Simulation summary

We ran rev-vdW-DF2 on H adatom on Mo(321) precovered with 10.8 F atoms per nm² (1.11 nm² cell) and found that its adsorbate net charge from Bader charge analysis is -0.42 e, its work-function difference between the surface with and without the adsorbate is 0.23 eV and its largest harmonic frequency of the adsorbed species is 1213 1/cm.
When O adatom on Ir(111) precovered with 13.6 F atoms per nm² (1.03 nm² cell) is calculated with rev-vdW-DF2, the adsorbate net charge from Bader charge analysis is -0.58 e, the work-function difference between the surface with and without the adsorbate is 0.05 eV and the largest harmonic frequency of the adsorbed species is 585 1/cm.
We ran r2SCAN+rVV10 on SiMe2Cl2 adsorbed on bare W(110) (coverage 0.88 per nm², intact) (remark: at best metastable, as a reacted form is lower in r2SCAN+rVV10) and found that its Q_Bader(adsorbate), net is -0.06 e and its ΔΦ_ads is -1.51 eV.
We ran rev-vdW-DF2 on CHCCHCCH on Ru(0001) and found that its adsorbate net charge from Bader charge analysis is -1.06 e, its change in work function due to adsorption of one adsorbate per 1.02 nm² is -0.74 eV and its largest harmonic frequency of the adsorbed species is 3044 1/cm.
When Al(CH3)3 adsorbed on Al-terminated θ-CuAl2(001) precovered with 2.2 hfac per nm² (1.83 nm² cell, hfac: hexafluoroacetylacetonate) is calculated with rev-vdW-DF2 (remark: the layer rearranges into a lower form than its reference; the search may have missed a lower arrangement of the layer), the adsorbate net charge from Bader charge analysis is 0.07 e, the work-function difference between the surface with and without the adsorbate is -0.29 eV and the largest harmonic frequency of the adsorbed species is 3099 1/cm.
When SiClI adsorbed on Si-terminated ZrSi2(021) (axes c < a < b) is calculated with rev-vdW-DF2, the adsorbate net charge from Bader charge analysis is -0.27 e, the change in work function due to adsorption of one adsorbate per 0.92 nm² is 0.08 eV and the largest harmonic frequency of the adsorbed species is 481 1/cm.
We ran rev-vdW-DF2 on BO(ads) on Si-terminated WSi₂(112), tetragonal phase and found that its adsorbate net charge from Bader charge analysis is -1.25 e, its change in work function due to adsorption of one adsorbate per 1.24 nm² is 0.09 eV and its largest harmonic frequency of the adsorbed species is 1227 1/cm.
We ran rev-vdW-DF2 on CHOH adsorbed on the Si-terminated (10-11) surface of hexagonal MoSi₂ and found that its adsorbate net charge from Bader charge analysis is -1.01 e, its change in work function due to adsorption of one adsorbate per 1.07 nm² is -0.01 eV and its largest harmonic frequency of the adsorbed species is 3447 1/cm.
When C2H6 adsorbed on bare α-Al2O3(0001) (coverage 0.73 per nm², intact) is calculated with r2SCAN+rVV10, the Q_Bader(adsorbate), net is 0.00 e and the vacuum energy level shift on adsorption is -0.38 eV.
We ran r2SCAN+rVV10 on SiH₃Cl(ads) on clean Cu(111) (coverage 1.14 per nm², intact) (remark: at best metastable, as a reacted form is lower in r2SCAN+rVV10) and found that its Q_Bader(adsorbate), net is -0.18 e and its ΔΦ_ads is -0.19 eV.
When N₂O adsorbed on the clean, buckled-dimer Ge(100)-p(2×2) surface (coverage 0.78 per nm², intact) is calculated with r2SCAN+rVV10 (remark: at best metastable, as a reacted form is lower in r2SCAN+rVV10), the Q_Bader(adsorbate), net is -0.04 e and the vacuum energy level shift on adsorption is -0.09 eV.
We ran rev-vdW-DF2 on SiClOCH₃* on Si-terminated TaSi₂(10-12) and found that its adsorbate net charge from Bader charge analysis is -0.69 e, its change in work function due to adsorption of one adsorbate per 1.53 nm² is -0.25 eV and its largest harmonic frequency of the adsorbed species is 3060 1/cm.